Ru(0001) with adsorbed WCl6 and no other surface species or termination layer, coverage 0.99 × 10¹⁴ cm⁻², molecular state / vdW-DF2 (remark: at best metastable, as a reacted form is lower in r2SCAN+rVV10) / d_min(Cl_ads-Ru_surf) 2.49 Å
SiMe2Cl2 adsorbed on bare RuAl(110), coverage 1.00 × 10¹⁴ cm⁻², molecular state / r²SCAN+rVV10 (remark: at best metastable, as a reacted form is lower in r2SCAN+rVV10) / d_min(Cl_ads-Ru_surf) 2.61 Å / maximum change in Si–Cl bond length upon adsorption 0.025 Å
HCl adsorbed on Ru/Si-terminated CsCl-type RuSi(110) / rev-vdW-DF2 / d_min(Cl–Ru), adsorbate Cl to surface Ru 2.69 Å / intra-adsorbate Cl–H bond length 1.31 Å
HCl adsorbed on bare RuO2(110), coverage 0.85 per nm², reacted: split into Cl (on Ru) and H (on O), 1 Cl-H bond opened / vdW-DF2 / d_min(Cl_ads-Ru_surf) 2.39 Å